{"compound": "In–Ga–Zn–O glass (14.3 at.% In, 14.3 at.% Ga, 14.3 at.% Zn and 57.1 at.% O)", "system": "Al dopant on an In site, average over sites", "method": "r²SCAN", "remark": "the same calculation in HSE06 failed its lab check; a learned potential made the glass", "(0/+) charge transition level above the VBM [eV]": 0.00}
{"compound": "Ti0.67Si0.21Hf0.12O2 glass", "method": "r2SCAN+rVV10", "remark": "a learned potential made the glass; this method failed its lab check; its conductivities tend to be low", "thermal conductivity at 100 K from Allen-Feldman theory [W m-1 K-1]": 0.436, "thermal conductivity at 150 K from Allen-Feldman theory [W m-1 K-1]": 0.635, "thermal conductivity at 200 K from Allen-Feldman theory [W m-1 K-1]": 0.782, "thermal conductivity at 250 K from Allen-Feldman theory [W m-1 K-1]": 0.891, "thermal conductivity at 400 K from Allen-Feldman theory [W m-1 K-1]": 1.08, "thermal conductivity at 500 K from Allen-Feldman theory [W m-1 K-1]": 1.14}
{"compound": "Si–B–C–N glass (46 at.% Si, 15 at.% B, 11 at.% C and 28 at.% N, density 2.865 g/cm³)", "method": "r2SCAN+rVV10", "remark": "a learned potential made the glass; this method failed its lab check; its conductivities tend to be low", "thermal conductivity at 600 K from Allen-Feldman theory [W m-1 K-1]": 1.38}
{"compound": "amorphous Zr48Ti21Ga16Al15 oxide", "method": "r2SCAN+rVV10", "remark": "a learned potential made the glass", "harmonic cV at 500 K [J g⁻¹ K⁻¹]": 0.634, "harmonic cV at 600 K [J g⁻¹ K⁻¹]": 0.657}
{"compound": "Te–O glass (33.3 at.% Te and 66.7 at.% O)", "system": "K at an interstitial site", "method": "HSE", "remark": "this method failed its lab check; a learned potential made the glass; the carrier often lies away from the defect", "site-to-site standard deviation of the ε(+1/0) transition level relative to the valence band maximum [eV]": 0.10}
{"compound": "amorphous Si10Te50S40", "method": "r2SCAN+rVV10", "remark": "a learned potential made the glass; this method failed its lab check; its conductivities tend to be low", "thermal conductivity at 600 K from Allen-Feldman theory [W m-1 K-1]": 0.145}
{"compound": "amorphous Ti53Ga30Si17 oxide", "method": "r2SCAN+rVV10", "remark": "a learned potential made the glass", "volumetric mass density [g/cc]": 3.864, "elastic modulus [GPa]": 99.336, "average cation coordination": 4.918, "mean bond distance [angstrom]": 1.879, "energy of formation [eV/atom]": -2.867}
{"compound": "Sn0.53In0.47O1.77 glass", "method": "r2SCAN+rVV10", "remark": "a learned potential made the glass", "mean Born effective charge of indium [e]": 3.35, "mean Born effective charge of oxygen [e]": -2.11, "mean Born effective charge of tin [e]": 4.05}
{"compound": "amorphous Ge82Zn13Si5 oxide", "method": "r2SCAN+rVV10", "remark": "a learned potential made the glass", "volumetric mass density [g/cc]": 3.871, "elastic modulus [GPa]": 48.764, "average cation coordination": 4.144, "mean bond distance [angstrom]": 1.786, "energy of formation [eV/atom]": -1.751}
{"compound": "Si0.79Mg0.21O1.79 glass", "method": "r2SCAN with HSE06's shift", "remark": "a learned potential made the glass", "calculated band gap energy by the Tauc method [eV]": 6.587, "refractive index at 633 nm": 1.505}
{"compound": "Ge0.05Sb0.18Te0.19S0.58 glass", "method": "r2SCAN+rVV10", "remark": "a learned potential made the glass; this method failed its lab check; its conductivities tend to be low", "thermal conductivity at 600 K from Allen-Feldman theory [W m-1 K-1]": 0.165}
{"compound": "non-crystalline Co0.65Ni0.2P0.15", "method": "r²SCAN", "remark": "a learned potential made the glass; some cells are partly ordered; this method failed its lab check", "phonon thermal conductivity at 300 K [W m-1 K-1]": 0.90}